Simulation summary

When a C atom (in C6H17HfN2; bonded to 3 H and C; one of 2 alike) of the adsorbed product of the step O-Hf(NEtMe)3* + H2 → O-HfH(NEtMe)2* + HNEtMe (earlier: Hf(NEtMe)4 binds at O-H and loses NEtMe as HNEtMe) on α-cristobalite SiO2(101) with 4.9 single silanols per nm² (coverage 0.61 per nm²) is calculated with r²SCAN+rVV10 (remark: the product may have lower forms), the bond length C-H is 1.09 Å, the bond length C-C is 1.52 Å and the height above the adsorbate-free surface's top heavy atom is 1.7 Å.